Calculated properties

trigonal LiPbNpBr6 [P-31c, trigonal] was studied in r²SCAN+rVV10, where its Li–Br nearest-neighbor distance equals 2.74 Å, its Np–Br nearest-neighbor distance equals 2.89 Å and its Pb–Br nearest-neighbor distance equals 3.02 Å.